Calculated properties

We ran PBEsol ΔSCF on r2SCAN+rVV10 geometries on a surface Ti atom (bonded to 5 N, and to Cl of the adsorbate; 0.1 Å below the adsorbate-free surface's top heavy atom; one of 3 alike) beside reacted Si(nPr)Cl3 (split into C3H7Cl2Si (on Ti) and Cl (on Ti)) on bare (100) face of TiN (at a coverage of 0.86/nm²) (remark: its lab check passed, but had no case like this; other products may be lower) and found that its Ti 2p3/2 BE shift from the substrate signal is 0.19 eV.
When a surface Ti atom (bonded to 8 Si, and to N of the adsorbate; level with the adsorbate-free surface's top heavy atom) beside intact adsorbed pyridine on clean C54-TiSi₂(001) (at a coverage of 0.64/nm²) is calculated with PBEsol ΔSCF on r2SCAN+rVV10 geometries (remark: its lab check passed, but had no case like this; the thin slab distorts; the surface is metastable, as it has a lower form), the Ti 2p3/2 BE shift from the substrate signal is 0.55 eV.
When a surface Ti atom (bonded to 6 O; 1.4 Å below the surface's top heavy atom; one of 6 alike) of clean anatase TiO₂(101) is calculated with r2SCAN ΔSCF on r2SCAN+rVV10 geometries (remark: less sure for a transition metal in a compound), the Ti 2p3/2 BE shift from the substrate signal is 0.06 eV, the Ti 2p3/2 XPS shift due to initial-state effects, measured from the substrate's own peak is -0.14 eV and the final-state relaxation term in BE(Ti 2p3/2) − BE(substrate Ti 2p3/2) is 0.20 eV.